We ran the study of adsorption in HSE06 (starting from r²SCAN's structures) on the (001) surface of SrLaPtAs$_2$ in #12 and found that its hybrid-DFT (HSE06) adsorption energy for *H is 0.30 eV, its hybrid-DFT (HSE06) adsorption energy for *S is -1.303 eV and its difference in adsorption energies (H minus S) at the HSE06 level is 1.60 eV. When the (11$\bar{1}$) surface of Ga$_3$Ir(NO$_2$)$_4$(NO$_3$)$_{16}$ in #1 is calculated with r2SCAN (remark: perhaps lowered by a distortion), the γ$_{surf}$ is 0.08 J/m2. We ran r2SCAN on YCo$_6$P$_4$ in #187 and found that its K$_0$ is 200 GPa. We ran HSE06 on ZnZrN2 in I41/amd and found that its computed bandgap energy is 1.78 eV. When ordered Hf$_{0.5}$Zr$_{0.5}$ in #123 is calculated with r2SCAN, the elongation of the equilibrium crystal shape is 1.01, the Wulff shape flatness is 1, the ⟨γ⟩_Wulff is 1.70 J/m2, the formation energy ΔE$_f$ for a 5 nm crystallite is 0.384 eV atom⁻¹, the sphericity Ψ of the equilibrium particle shape is 0.96 and the relative area of the {001} form in the equilibrium morphology is 13.4 %. We ran r2SCAN on Lu$_2$Co$_3$Al in #166 (remark: the magnetic order is undecided) and found that its largest site-resolved magnetic moment is 1.61 μB, its magnetic polarization J is 0.48 T, its absolute value of the spin polarization at E$_F$ is 28 % and its energy of the lowest non-ferromagnetic order relative to the ferromagnetic state is 2 meV per magnetic atom. When CdAl$_4$As$_4$S in #8 is calculated with G0W0@r²SCAN, the computed G₀W₀ quasiparticle band gap is 2.77 eV. We ran r²SCAN+U on AgFe$_2$Mo$_3$O$_{12}$ in #2 and found that its free energy of adsorption ΔG$_{ads}$ of OH is 0.95 eV, its oxygen evolution overpotential η is 1.03 V, its reaction free energy of the OH* → O* step is 2.26 eV and its absolute deviation of ΔG_O − ΔG_OH from 1.6 eV is 0.66 eV. When alpha-PbO2-type SnO2 in Pbcn is calculated with the study of doping limits (r²SCAN, against HSE06's band edges), the depth of the n-type pinning level below the bottom of the conduction band is -2.45 eV and the p-type pinning energy relative to the VBM is 0.98 eV. We ran r2SCAN on the (10$\bar{1}$1) surface of Sr$_3$Pt$_2$ in #148 and found that its r2SCAN-calculated oxygen adsorption energy ΔE_O is -1.84 eV, its ΔE$_{ads}$(CO) at the r²SCAN level is -1.23 eV and its atomic oxygen adsorption energy minus CO adsorption energy from the r²SCAN meta-GGA is -0.604 eV. When MgHgSi$_2$P$_4$ in #82 is calculated with r2SCAN, the computed minimum direct energy gap is 1.84 eV. When LiYGa$_4$ in #187 is calculated with r2SCAN, the formation energy is -0.57 eV atom⁻¹. We ran r2SCAN on Hf$_2$Ni$_4$Cu$_3$ in #12 and found that its ρ is 11.19 g/cc, its energy above the convex hull of competing phases is 39 meV atom⁻¹, its cohesive energy is 5.10 eV atom⁻¹ and its electronic density of states at the Fermi level N(E$_F$) is 0.56 per eV per atom. We ran r2SCAN on Zn$_2$GeSe$_4$ in #121 and found that its shear modulus is 24 GPa and its Young's modulus is 60 GPa. When HfTc2Sb(331) in Fm-3m, No. 225 is calculated with r²SCAN+rVV10, the WF is 4.39 eV. We ran r2SCAN on orthorhombic SrGe$_2$ and found that its ρ is 4.76 g/cc, its energy above the convex hull of competing phases is 16 meV atom⁻¹ and its cohesive energy is 3.74 eV atom⁻¹. When the (130) surface of Mn3V2O8 in Cmce is calculated with r²SCAN+U+rVV10, the E$_{vac}$ − E$_{VBM}$ is 6.55 eV. When the (12-32) surface of PbSn15S32 in R-3m is calculated with r2SCAN (remark: may be polar), the γ$_{surf}$ is 0.41 J/m2. When ScIn$_2$Se$_4$ in #166 is calculated with r²SCAN+rVV10, the formation energy is -1.03 eV atom⁻¹. When Ga2Si3O9 in P63/mcm is calculated with r²SCAN, of the electrons alone, at long wavelengths, the Δn is 0.029 and the refr. index is 1.795. When Tl2CuNbS4 in Fddd is calculated with r2SCAN, the ρ is 5.47 g/cc, the energy above the convex hull of competing phases is 6 meV atom⁻¹ and the cohesive energy is 4.05 eV atom⁻¹. When CaAgAsO4 in Pnma is calculated with G0W0@r²SCAN (with r²SCAN's spin-orbit coupling added), the computed minimum direct band gap (G0W0+SOC) is 4.16 eV and the computed G₀W₀+SOC gap difference E$_g$(direct) − E$_g$(fundamental) is 0.07 eV. We ran r2SCAN on Ti$_2$WIn in #123 and found that its K$_0$ is 145 GPa. When VAu$_7$ in #225 is calculated with r²SCAN+rVV10, the shear modulus is 27 GPa and the Young's modulus is 77 GPa.